DFT results

LaTaO4 (Cmc21), Ta-site Ir, on 1 of 4 sublattice sites | r2SCAN+D3(BJ)-ATM | substitution energy: 8.81 eV
ZrV2O7 (Pa-3), Ir substituting for Zr, 1 in 4 | r2SCAN meta-GGA | substitution energy: 9.47 eV
GeSb4S7 (P-3m1), Ge-site Cu, on 1 of 4 sublattice sites | PET-OMAD-S (machine-learned potential) (remark: doubtful: it includes the strain energy of another functional's geometry) | substitution energy: 0.35 eV
Mg5IrPd4 (P4/mmm), Ir-site Ni, on 1 of 4 sublattice sites | SOGGA (remark: doubtful: it includes the strain energy of another functional's geometry) | substitution energy: 0.12 eV
BaIrGe (P4/nmm), Ge-site As, on 1 of 16 sublattice sites | r2SCAN meta-GGA | substitution energy: -0.43 eV
CdGa2SnO6 (C2/c), In substituting for Sn, 1 in 4 | r2SCAN+D3(BJ)-ATM (remark: doubtful: it includes the strain energy of another functional's geometry) | substitution energy: 2.25 eV
SrCaPb (Pnma), Pb-site Sn, on 1 of 8 sublattice sites | r2SCAN meta-GGA | substitution energy: -0.12 eV
La2Pt4SnSi3 (C222), Si-site Ga (5-fold site), on 1 of 9 sublattice sites | DFT (PBEsol) | substitution energy: 0.33 eV
Nb6VPd (I4/mmm), Pd-site Cu, on 1 of 4 sublattice sites | HSE06 hybrid DFT (remark: doubtful: it includes the strain energy of another functional's geometry) | substitution energy: 1.26 eV
Fe2PtPdSi2 (P4mm), Zn substituting for Fe, 1 in 8 | AM05 (remark: doubtful: it includes the strain energy of another functional's geometry) | substitution energy: 0.86 eV
Sr2AuAg3Al4 (C222), Al-site Si (site 2 of 3), on 1 of 12 sublattice sites | r2SCAN meta-GGA | substitution energy: 0.32 eV
Be17Zr2 (R-3m), Na substituting for Zr, 1 in 4 | DFT (PBEsol) | substitution energy: 4.03 eV